DFT results

The reaction O-H* + Ta(NtBu)(NMe2)3 → O-Ta(NtBu)(NMe2)2* + HNMe2 (Ta(NtBu)(NMe2)3 = (tert-butylimido)tris(dimethylamido)tantalum) on a-SiO2 (4.1 OH/nm²) (surface cell area 1.45 nm², p = 10 Pa) was studied in transition-state theory on optB88-vdW//r2SCAN+rVV10 (remark: not checked against measurements; one patch of a glass that a learned potential made; the slab has a lower form), where its activation energy from the local Arrhenius slope for gaseous product desorption at 250 °C equals 0.66 eV and its log10 of the desorption rate constant of the gaseous product in s⁻¹ at 250 °C equals 11.9.

The reaction [C6H6N]* + WCl5 → Cl* + [C6H6N]WCl4 at a full inhibitor layer of aniline (bound by aniline → C6H6N* + ½ H2; 4.5 per nm²) on clean TiN(100) (surface cell area 1.78 nm², p = 10 Pa) was studied in transition-state theory on r2SCAN+rVV10 (remark: not checked against measurements; in the adsorbed product the ligand only bridges to the surface; the separated products may be too high; with estimated vibrations), where its activation energy from the local Arrhenius slope for gaseous product desorption at 400 °C equals 1.19 eV, its log10 of the attempt frequency for desorption of the volatile product in s⁻¹ at 400 °C equals 19.8 and its log10 of the desorption rate constant of the gaseous product in s⁻¹ at 400 °C equals 10.9.

Within transition-state theory on rev-vdW-DF2//r2SCAN+rVV10, the reaction [C6H6N]* + Mo(PhEt)2 → [C6H6N]Mo(PhEt)* + PhEt (Mo(PhEt)2 = bis(ethylbenzene)molybdenum) at a full inhibitor layer of aniline (bound by aniline + OH* → C6H6N* + H2O; 4.5 per nm²) on a-Al2O3 (7.2 OH/nm²) (surface cell area 1.11 nm², p = 10 Pa) (remark: not checked against measurements; one patch of a glass that a learned potential made; the slab has a lower form; with estimated vibrations) is found to have an activation energy from the local Arrhenius slope for gaseous product desorption at 250 °C of 0.49 eV and a log10 of the desorption rate constant of the gaseous product in s⁻¹ at 250 °C of 12.1.

Within transition-state theory on rev-vdW-DF2//r2SCAN+rVV10, the reaction O-H* + HfCl4 → O-HfCl3* + HCl at a full inhibitor layer of bis(dimethylamino)dimethylsilane (bound by SiMe2(NMe2)2 + 2 H* → SiC4H13N* + C2H7N; 2.0 per nm²), less one molecule per cell, on a-WO3 surface (4.1 OH nm⁻²) representing the native oxide of tungsten (surface cell area 1.46 nm², p = 10 Pa) (remark: not checked against measurements; one patch of a glass that a learned potential made; with estimated vibrations) is found to have an activation energy from the local Arrhenius slope for gaseous product desorption at 250 °C of 0.37 eV and a log10 of the desorption rate constant of the gaseous product in s⁻¹ at 250 °C of 12.3.

The reaction O-H* + Ru(EtCp)2 → O-Ru(EtCp)* + EtCpH (Ru(EtCp)2 = bis(ethylcyclopentadienyl)ruthenium) at a full inhibitor layer of 3-hexyne (bound by hexyne + H* → C6H11*; 2.7 per nm²), less one molecule per cell, on amorphous TiO2 with 4.1 OH per nm² (1.46 nm² cell, gas at 10 Pa) was studied in transition-state theory on optB88-vdW//r2SCAN+rVV10 (remark: not checked against measurements; one patch of a glass that a learned potential made; the separated products may be too high; with estimated vibrations), where its activation energy from the local Arrhenius slope for gaseous product desorption at 250 °C equals 1.49 eV and its log10 of the desorption rate constant of the gaseous product in s⁻¹ at 250 °C equals 3.9.

Within transition-state theory on ωB97M-V//r2SCAN+rVV10, the reaction OH* + aniline → NHPh* + H2O on a-HfO2 (6.7 OH/nm²) (surface cell area 1.19 nm², p = 10 Pa) (remark: not checked against measurements; one patch of a glass that a learned potential made) is found to have an activation energy from the local Arrhenius slope for gaseous product desorption at 250 °C of 0.53 eV and a log10 of the desorption rate constant of the gaseous product in s⁻¹ at 250 °C of 11.2.

The reaction [C5H7O2]* + TiCl4 → Cl* + [C5H7O2]TiCl3 at a full inhibitor layer of acetylacetone (enol) (bound by Hacac + NH2* → C5H7O2* + NH3; 3.4 per nm²) on a-Si3N4 surface bearing 4.3 NH2 groups and 4.3 NH groups per nm² (surface cell area 1.16 nm², p = 10 Pa) was studied in transition-state theory on rev-vdW-DF2//r2SCAN+rVV10 (remark: not checked against measurements; its edge-sharing tetrahedra may be unusually reactive; one patch of a glass that a learned potential made; the slab has a lower form; with estimated vibrations), where its activation energy from the local Arrhenius slope for gaseous product desorption at 250 °C equals 0.77 eV and its log10 of the desorption rate constant of the gaseous product in s⁻¹ at 250 °C equals 12.0.

The reaction C6H9* + H2 → hexyne + H* at a full inhibitor layer of 3-hexyne (bound by hexyne → C6H9* + ½ H2; 3.2 per nm²) on Ru(0001) (clean surface) (surface cell area 1.57 nm², p = 10 Pa) was studied in transition-state theory on rev-vdW-DF2//r2SCAN+rVV10 (remark: r2SCAN+rVV10 missed its lab check on layers' densities and losses), where its activation energy from the local Arrhenius slope for gaseous product desorption at 250 °C equals 2.37 eV and its log10 of the desorption rate constant of the gaseous product in s⁻¹ at 250 °C equals -3.1.

The reaction C5H13O3Si* + H* → C5H14O3Si at a full inhibitor layer of trimethoxy(propyl)silane (bound by Si(nPr)(OMe)3 + H* → SiC5H13O2* + CH4O; 1.6 per nm²) on amorphous Ta2O5 with 4.7 OH per nm² (1.27 nm² cell) was studied in transition-state theory on HSE06-D3(BJ)//r2SCAN+rVV10 (remark: r2SCAN+rVV10 missed its lab check on layers' densities and losses; one patch of a glass that a learned potential made; other bonds change too; the slab has a lower form), where its activation energy from the local Arrhenius slope for gaseous product desorption at 250 °C equals 1.88 eV and its log10 of the desorption rate constant of the gaseous product in s⁻¹ at 250 °C equals 3.0.

The reaction OH* + aniline → NHPh* + H2O on (3 OH + 1 H2O) per 4 top Ga atoms on GaN(0001) (surface cell area 1.05 nm², p = 10 Pa) was studied in transition-state theory on HSE06-D3(BJ)//r2SCAN+rVV10 (remark: not checked against measurements; other bonds change too; the polar slab has an unscreened field; the slab has a lower form), where its activation energy from the local Arrhenius slope for gaseous product desorption at 250 °C equals 0.63 eV and its log10 of the desorption rate constant of the gaseous product in s⁻¹ at 250 °C equals 10.5.

The reaction [C4H3N]H* + Hf(NMe2)4 → [C4H3N]Hf(NMe2)3* + HNMe2 (Hf(NMe2)4 = tetrakis(dimethylamido)hafnium) at a full inhibitor layer of pyrrole (bound by pyrrole → C4H4N* + ½ H2; 4.7 per nm²) on bare W(110) (1.48 nm² cell, gas at 10 Pa) was studied in transition-state theory on r2SCAN+rVV10 (remark: not checked against measurements; with estimated vibrations), where its activation energy from the local Arrhenius slope for gaseous product desorption at 250 °C equals 0.67 eV, its log10 of the attempt frequency for desorption of the volatile product in s⁻¹ at 250 °C equals 18.2 and its log10 of the desorption rate constant of the gaseous product in s⁻¹ at 250 °C equals 11.8.

Within transition-state theory on rev-vdW-DF2//r2SCAN+rVV10, the reaction CoCp(CO)2 → Co(C5H5)(CO)* + CO (CoCp(CO)2 = dicarbonyl(cyclopentadienyl)cobalt) on Cu2O(100) with 5.6 bridging OH per nm² (a model of copper's native oxide) (1.43 nm² cell, gas at 10 Pa) (remark: not checked against measurements; a structure isn't fully relaxed) is found to have an activation energy from the local Arrhenius slope for gaseous product desorption at 250 °C of 0.45 eV and a log10 of the desorption rate constant of the gaseous product in s⁻¹ at 250 °C of 11.1.

The reaction C4H9S* + NH3 → BuSH + NH2* at a full inhibitor layer of butanethiol (bound by BuSH → C4H9S* + ½ H2; 6.1 per nm²) on Cu(111) (clean surface) (surface cell area 1.48 nm², p = 10 Pa) was studied in transition-state theory on r2SCAN+rVV10 (remark: this method missed its lab check on layers' densities and losses), where its activation energy from the local Arrhenius slope for gaseous product desorption at 250 °C equals 0.80 eV, its log10 of the attempt frequency for desorption of the volatile product in s⁻¹ at 250 °C equals 18.2 and its log10 of the desorption rate constant of the gaseous product in s⁻¹ at 250 °C equals 10.5.

The reaction Ru(tmm)(CO)3 → Ru(tmm)(CO)2* + CO (Ru(tmm)(CO)3 = tricarbonyl(trimethylenemethane)ruthenium) on AlN(0001), with NH2 on three in four of the top Al atoms and NH3 on the rest (1.00 nm² cell, gas at 10 Pa) was studied in transition-state theory on rev-vdW-DF2//r2SCAN+rVV10 (remark: not checked against measurements; the polar slab has an unscreened field), where its activation energy from the local Arrhenius slope for gaseous product desorption at 250 °C equals 0.07 eV and its log10 of the desorption rate constant of the gaseous product in s⁻¹ at 250 °C equals 12.9.

The reaction C2H3O2* + H2 → AcOH + H* at a full inhibitor layer of acetic acid (bound by AcOH + OH* → C2H3O2* + H2O; 5.7 per nm²) on native cobalt oxide, modelled as wurtzite CoO(0001) with 5.7 bridging OH/nm² (surface cell area 1.40 nm², p = 10 Pa) was studied in transition-state theory on HSE06-D3(BJ)//r2SCAN+rVV10 (remark: r2SCAN+rVV10 missed its lab check on layers' densities and losses), where its activation energy from the local Arrhenius slope for gaseous product desorption at 250 °C equals 1.39 eV and its log10 of the desorption rate constant of the gaseous product in s⁻¹ at 250 °C equals 4.0.